We ran PET-OMAD-S (machine-learned potential) on In2PBi (I-42d) and found that its atomic volume is 30.8 Å³/atom.
When Ca7Bi3O2 (I4/mmm) is calculated with AM05, the density of states within about 0.4 eV of the Fermi energy is 0.422 states/eV per atom.
We ran DFT-r2SCAN on VP4 (C2/c) and found that its atomic volume is 15.7 Å³/atom.
When B6As5Sb (Pm) is calculated with DFT-r2SCAN, the formation enthalpy is 0.00 eV atom⁻¹.